Computed values

Co4RuWSi4 in Cmmm, no. 65 / LDA (remark: doubtful: the cell and its end members may not have kept one structure) / E_mix (ref. Co2WSi2 and Co2RuSi2, both I4/mmm) 15.88 meV/atom